Simulation summary

Compound; Case; Theory; Remark; Reaction energy at infinite separation of the adsorbed species [eV]
elementary step CH2CHC(CCH)CHC* + O* → CHCHC(CCH)CHC* + OH* on Ru(10-15); -; optB88-vdW//rev-vdW-DF2; not checked against measurements; 0.35
dissociation of adsorbed MoO2(acac) into adsorbed MoO2 and adsorbed acetylacetonate on the (111) surface of Mo; acac: acetylacetonate; RPBE//rev-vdW-DF2; this method puts whole depositions too far uphill; -0.68